Formula; Symmetry; System; Functional; Remark; Work function [eV]
NaFeAs; -; (100)-cut slab, with a thickness of about 8 Å, orientation given in the ordered crystal's own axes; revPBE; -; 3.08
La; -; (10-10)-cut slab, approximately 10 Å thick, with Y on the outermost La sites; DFT (LDA); -; 3.52
GeSb2Se4; -; sheet; DFT (LDA); doubtful; 5.09
T′-La2CuO4; I4/mmm; (100) surface, thickness t = 4.0 Å; DFT (r2SCAN); -; 4.41
FeMoSi2; P21; (001) surface, 9.4 Å film; DFT-PBE; -; 3.62
Hf2CO; R-3m; (10-10) surface, 5.6 Å film; DFT (LDA); -; 4.30
Ag3In; P-3m1; (10-10) surface, thickness t = 7.8 Å; DFT (r2SCAN); -; 4.22
orthorhombic Ni3Sb; -; (100) surface, thickness t = 8.4 Å; DFT-PBEsol; -; 4.78
IrSn4; Ccce; (110) surface, thickness t = 8.4 Å; DFT-PBE; -; 4.18
Ti2CuAl; Pmmm; (110) surface, thickness t = 6.9 Å; DFT-PBEsol; -; 4.37
AuCu4Al5; Cm; (010) surface, 4.1 Å film; DFT (r2SCAN); -; 4.70
CoCuAl; F-43m; (110) surface, thickness t = 5.8 Å; optB86b-vdW; -; 4.87
In2SeS; -; Sb substituting for Se in a sheet, 1 in 9; DFT (r2SCAN); doubtful; 6.20
ferrotapiolite (FeTa2O6); -; (100) surface, thickness t = 9.6 Å; AM05; -; 4.96
CoNiCu2Al6; P3m1; (11-20) surface, thickness t = 8.1 Å; DFT (r2SCAN); -; 4.72
Mg2SnSiN4; I-4; (100) surface, thickness t = 7.1 Å; DFT-PBE; -; 5.39